When the silicon interstitial in monoclinic B$_4$C (boron carbide) in Cm is calculated with G₀W₀@r²SCAN + r²SCAN relaxation energies (remark: a lower state may be missing; the guest may have taken a host atom's site; the host's gap may be too narrow; not converged with the cell's size; not checked against measurements), the transition level above valence band (0/-1) is 2.26 eV and the transition level above valence band (-1/-2) is 2.85 eV.
We ran r²SCAN with HSE06 band edges + a polaron self-interaction correction on Mg on Ge's site in rutile GeO2 in P42/mnm (remark: the host's gap may be too narrow) and found that its transition level above valence band (-1/-2) is 1.32 eV and its transition level below conduction band (-1/-2) is 2.43 eV.
We ran r²SCAN with HSE06 band edges + a hydrogenic model with r²SCAN's band mass on the arsenic interstitial in alpha-gallium(III) oxide (remark: a lower state may be missing; the host's gap may be too narrow) and found that its transition level above valence band (+1/0) is 4.62 eV and its transition level below conduction band (+1/0) is 0.02 eV.
We ran r2SCAN on Os on Mg's site in MgO in Fm-3m (in its lowest form at each charge) (remark: not checked against measurements) and found that its transition level above valence band (+1/0) is 2.82 eV, its pressure coefficient of the transition level's height above the valence band (+1/0) is -3 meV/GPa and its pressure coefficient of the transition level's depth below the conduction band (+1/0) is 65 meV/GPa.